Simulation summary

With DFT-PBE, we obtain for Au3 K1 S2 [C2/m] (ε_biax = -1.5% in the (001) plane) a mean electron effective mass of 0.38 electron masses.
With DFT (LDA), we obtain for Si4 Ti2 V1 W1 [Pmmm] (remark: doubtful: it includes the strain energy of another functional's geometry) a formation energy of -0.38 eV per atom.